First-principles data

Crystal  Symmetry  System  Theory  Result  measured
AuHf4C2S  P-6m2  -  DFT (r2SCAN)  cell volume per atom 15.6 Å³ per atom  -
Sr3Ta2O8  R-3m  -  r2SCAN shifted to the HSE06 gap  refractive index perpendicular to the c axis at 589 nm 1.87; refractive index at 589 nm for light polarized along c 1.90  -
cerium tungsten nitride Ce3WN6  Cmc2_1  -  r2SCAN with spin–orbit coupling  valence-band spin splitting Δ_v 20 meV; energy separation of the spin-split conduction bands 29 meV  -
MgGa2I8  C2/m  -  r2SCAN+rVV10  density-of-states mass of conduction electrons 0.92 m_0; conduction-band effective DOS at 300 K 2.2e+19 cm^-3; energy separation between the two lowest conduction bands 0.54 eV; hole effective mass m_p* 1.7 m_0; effective hole mass for density of states calculations 3.1 m_0; 300 K effective density of valence-band states N_V 1.4e+20 cm^-3  -
Ca4MgIn  C2/m  -  DFT (r2SCAN)  plasma frequency ω_p 3.88 eV; v_F,rms 5.39 ×10⁵ m/s; product of electrical resistivity ρ and carrier mean free path λ 19.4 ×10⁻¹⁶ Ω m²; minimum plasma frequency 2.78 eV; maximum plasma frequency 4.48 eV; product of resistivity and electron mean free path along the most favourable axis 15.0 ×10⁻¹⁶ Ω m²  -
cesium thorium chloride Cs2ThCl6  P-3m1  -  r2SCAN+rVV10  formation energy relative to the convex hull 14 meV/atom; energy of cohesion 4.31 eV atom⁻¹; crystal density 4.01 g/cc; DFT+SOC formation energy -2.559 eV atom⁻¹  formation enthalpy = -508.7 kcal/mol (298 K, solution calorimetry)
Ba-In-Bi compound BaInBi  Pnma  -  r2SCAN+rVV10  main component V_zz of the EFG tensor at Ba -2.26 ×10²¹ V/m²; EFG asymmetry parameter η at the Ba site 0.36; abs(C_Q) for Ba 12.9 MHz; highest ν_NQR(Ba) 6.57 MHz; main component V_zz of the EFG tensor at In -6.20 ×10²¹ V/m²; EFG asymmetry parameter η at the In site 0.06  -
Cu2ZnF8  P4/mcc  -  DFT (r2SCAN)  mean net atomic charge of Cu from Bader analysis 1.60 e; mean net atomic charge of Zn from Bader analysis 1.59 e; mean net atomic charge of F from Bader analysis -0.60 e  -
yttrium rhodium antimonide Y2RhSb  Amm2  -  DFT (r2SCAN)  R at λ = 450 nm 51 %; R at λ = 550 nm 48 %; R at λ = 633 nm 45 %; R at λ = 650 nm 46 %  -
lithium neptunium telluride Li2NpTe3  C2/m  -  r2SCAN+rVV10  formation energy relative to the convex hull 76 meV/atom; energy of cohesion 3.73 eV atom⁻¹; crystal density 6.25 g/cc; DFT+SOC formation energy -1.107 eV atom⁻¹  -
Ba-Pt-Ag-Zn compound Ba2Pt4AgZn3  P-4m2  -  DFT (r2SCAN)  volume-normalized absorption cross section of a small nanosphere in water (400–700 nm) 19 μm²/μm³; volume-normalized absorption cross section of a small nanosphere in water (700–1350 nm) 5.9 μm²/μm³  -
Na2Ti3Cl8  C2/m  -  r2SCAN with spin–orbit coupling  MAE/V 0.015 MJ/m³; E_MCA 0.010 meV per magnetic atom; spin part of the magnetisation 0.07 T  -
Ti-Co-Cu compound Ti2CoCu  Fm-3m  -  DFT (r2SCAN)  volume magnetization μ_0M 0.007 T; spin polarisation at the Fermi level 50 %  -
Cs2MgZnAs2  Ibam  -  r2SCAN+rVV10  average Bader volume of Cs 37.0 Å³; average Bader volume of Mg 6.9 Å³; average Bader volume of Zn 15.9 Å³; average Bader volume of As 38.1 Å³  -
rubidium rhenium fluoride RbReF8  P4/nmm  -  DFT (r2SCAN)  main component V_zz of the EFG tensor at Rb 3.26 ×10²¹ V/m²; EFG asymmetry parameter η at the Rb site 0.00; abs(C_Q) for Rb 10.5 MHz; highest ν_NQR(Rb) 5.26 MHz; main component V_zz of the EFG tensor at Re 23.6 ×10²¹ V/m²; EFG asymmetry parameter η at the Re site 0.00  -
Ag2ZrP2O8  P-3  -  DFT (r2SCAN)  formation energy relative to the convex hull 51 meV/atom; energy of cohesion 5.38 eV atom⁻¹; crystal density 4.45 g/cc  -
calcium yttrium bismuth oxide CaY2BiO6  R3  -  r2SCAN shifted to the HSE06 gap  static refractive index n(0) 2.17; electronic part of the relative permittivity (ε_el) 4.73; refractive index n (λ = 589 nm) 2.28; static electronic birefringence 0.054; birefringence at 589 nm 0.217; direct absorption edge (α = 1 μm⁻¹) 1.34 eV  -
Na3NpS4  P2/c  -  DFT (r2SCAN)  calculated band gap 0.66 eV  -
Ca-Pd-Bi compound Ca2Pd9Bi  P4/mmm  -  DFT (r2SCAN)  main component V_zz of the EFG tensor at Ca 0.22 ×10²¹ V/m²; EFG asymmetry parameter η at the Ca site 0.00; abs(C_Q) for Ca 0.219 MHz; highest ν_NQR(Ca) 0.047 MHz; main component V_zz of the EFG tensor at Bi -6.33 ×10²¹ V/m²; EFG asymmetry parameter η at the Bi site 0.00  -
ZnCrPuO6  P-31c  -  r2SCAN+U  abs(C_Q) for Cr 0.187 MHz; highest ν_NQR(Cr) 0.094 MHz; main component V_zz of the EFG tensor at O -5.86 ×10²¹ V/m²; EFG asymmetry parameter η at the O site 0.40; abs(C_Q) for O 3.63 MHz; highest ν_NQR(O) 1.06 MHz  -
silver(II) fluoride  Immm  -  r2SCAN+rVV10 shifted to the HSE06 gap  static refractive index n(0) 1.95; electronic part of the relative permittivity (ε_el) 3.79; refractive index n (λ = 589 nm) 2.12; static electronic birefringence 0.728; birefringence at 589 nm 1.011; direct absorption edge (α = 1 μm⁻¹) 2.95 eV  -
cesium lithium plutonium chloride CsLiPuCl5  C2/c  -  r2SCAN+rVV10  Li–Cl nearest-neighbor distance 2.37 Å; Pu–Cl nearest-neighbor distance 2.71 Å; Cs–Cl nearest-neighbor distance 3.33 Å  -
Bi2Y6SbSe3  C2/m  Mössbauer hyperfine parameters of 121Sb  r2SCAN+rVV10  isomer shift (IS) at the Sb site relative to InSb 1.69 mm/s; electric quadrupole interaction parameter eQV_zz for antimony -1.13 mm/s; main component V_zz of the EFG tensor at Sb 2.57 ×10²¹ V/m²; EFG asymmetry parameter η at the Sb site 0.06  -
C6H6N2O8U  Pc  -  r2SCAN+rVV10  formation energy from the elements -1.05 eV atom⁻¹  -